DFT results

A15 Nb3Ge was studied in PBEsol (remark: doubtful), where its DOS within ~0.4 eV of E_F equals 1.011 states/eV per atom.